[optB88-vdW//rev-vdW-DF2] CH3C(CH2)N adsorbed on Mo(321) (remark: the same calculation in rev-vdW-DF2 missed its lab check): formation energy (against CH4(g), NH3(g) and H2(g)) = 0.82 eV
[r2SCAN+rVV10//rev-vdW-DF2] CCHCHCHO adsorbed on Ru(10-11) (remark: the same calculation in rev-vdW-DF2 missed its lab check): formation energy (against CH4(g), H2O(g) and H2(g)) = 3.23 eV